{"compound": "amorphous Al2O3 with 7.2 OH per nm²", "system": "C atom (bonded to H and 2 C; C-C 1.38 to 1.43 Å; one of 4 alike) of adsorbed MgCp2 (with a ligand detached from its metal), coverage 0.90 per nm²", "method": "r²SCAN+rVV10", "remark": "one small patch, and a learned potential made the glass; the surface is metastable, as it has a lower form; partly dissociated, with a bond stretched by over 18%; a bond of the surface opens", "bond distance R(C–H) [angstrom]": 1.08, "height h above the top non-H atom of the adsorbate-free slab [angstrom]": 1.8}
{"compound": "silanol-terminated SiO2 (α-cristobalite, (101) face) with 4.9 single ≡Si–OH sites per nm²", "system": "C atom (in C2H7GaN; bonded to 2 H, C and Ga) of the adsorbed product of the step O-GaEt2* + NH3 → O-GaEt(NH2)* + C2H6 (earlier: GaEt3 binds at O-H and loses Et as C2H6), coverage 0.61 × 10¹⁴ cm⁻²", "method": "r²SCAN+rVV10", "remark": "the product may have lower forms", "bond distance R(C–H) [angstrom]": 1.09, "C-C bond distance [angstrom]": 1.53, "bond distance R(C–Ga) [angstrom]": 1.95, "height h above the top non-H atom of the adsorbate-free slab [angstrom]": 2.2}